{"formula": "ordered Ge0.25Si0.75O2", "sg": "#150", "xc": "PBE0", "remark": "doubtful: it includes the strain energy of another functional's geometry", "energy relative to the ordered P3 structure [meV per atom]": 0.044}